## bare Au(111), ordered monolayer of the phosphonic acid C8H19O3P (R-PO(OH)2 → RPO3H* + ½ H2, R = octyl), 3.43 molecules per nm², 1 per cell
rev-vdW-DF2 results
remark: this kind of calculation missed its lab check; without the herringbone reconstruction
film thickness from the topmost atom of the uncoated substrate to the topmost atom of the monolayer, ignoring hydrogen: 9.3 Å

## diamond cubic Si (space group Fd-3m), interstitial Sc, net spin 1 μB at charge +2 and 2 μB at charge +1
HISS results
remark: the spin is unsure; such barriers missed their lab check, and real ones can be far lower
electron capture barrier from Marcus theory (initial charge state +2): 1.23 eV
ΔEb for h⁺ capture (Marcus), initial charge state +1: 1.92 eV

## solid C8H24O12Si8 (SMILES C[Si]12O[Si]3(C)O[Si]4(C)O[Si](C)(O1)O[Si]1(C)O[Si](C)(O2)O[Si](C)(O3)O[Si](C)(O4)O1), molecular crystal, space group R-3, 1 formula unit per primitive cell
r2SCAN+rVV10//rev-vdW-DF2 results
remark: the same calculation in rev-vdW-DF2 missed its lab check on differences between like compounds
sublimation energy excluding zero-point and thermal contributions: 154.6 kJ/mol
ΔH_subl at T = 298 K: 151.9 kJ/mol

## amorphous indium gallium zinc oxide with an atomic ratio of In:Ga:Zn = 3:1:2, Zn atom (bonded to 5 O; to 6 O without the defect; 2.55 Å from the defect) at interstitial H (charge -1; as H on metal; nearest metals Zn at 1.6 Å, In at 2.1 Å, Zn at 2.6 Å, Zn at 2.7 Å and Zn at 3.1 Å)
LAK on r2SCAN geometries results
remark: such values missed their lab check; a learned potential made the glass; usually not the lowest form at this charge
⁶⁷Zn quadrupolar coupling constant C_Q: 20.4 MHz

## amorphous Ga-Zn oxide (Ga:Zn = 5:1), O atom (neighbours Ga at 1.88 Å (which has 5 O), Ga at 1.89 Å (4 O), Ga at 1.90 Å (4 O); 3.65 Å from the defect) at an O vacancy holding one H (charge +1; as H on metal; the missing O was bonded to 2 Ga and 1 Zn; nearest metals Ga at 1.9 Å, Ga at 2.0 Å, Ga at 3.2 Å, Ga at 3.3 Å and Zn at 3.5 Å)
LAK on r2SCAN geometries results
remark: such values missed their lab check; a learned potential made the glass
¹⁷O NMR quadrupolar coupling parameter C_Q: 4.36 MHz
ηQ: 0.78

## acac loss from adsorbed Ir(C₂H₄)(acac), giving Ir(C₂H₄)* + acac*, on Ir(111), acac: acetylacetonate
harmonic transition-state theory on r2SCAN+rVV10//rev-vdW-DF2 results
remark: the same calculation in rev-vdW-DF2 missed its lab check on barriers; no saddle, and the path may rise further
log10 of the forward rate constant in s⁻¹ at 200 °C: 7.5
log10 of the forward rate constant in s⁻¹ at 300 °C: 8.7
log10 of the forward rate constant in s⁻¹ at 400 °C: 9.5
log10 of the reverse rate constant in s⁻¹ at 300 °C, per site at unit coverages: 8.6

## zircon (ZrSiO₄), Hᵢ center, charge +1, atom: Si with 4 O at 1.60 to 1.71 Å, 2.2 Å from the defect
r2SCAN results
ground-state q_Bader(Si): 3.18 e
shift in the QTAIM atomic charge of Si from its value in the defect-free crystal: -0.01 e

## polar orthorhombic (Pca2_1) HfO₂, Al on 12.5% of cation sites, Ge on 6.25% of cation sites, compensating O vacancies on 3.12% of O sites, stress-free, one quasi-random Hf26Al4Ge2O62 cell
PBEsol results
remark: not checked against measurements; the polar phase is strongly distorted
a-axis length: 5.213 Å
cell parameter b: 4.982 Å
unit-cell edge c: 4.991 Å